Computed values

Compound	Space group	Case	Theory	Volume per atom [Å³ per atom]
Rh3Ge	I4/mcm	-	r2SCAN	13.9
CuHf23N12	Pmm2	no spin	r2SCAN	15.2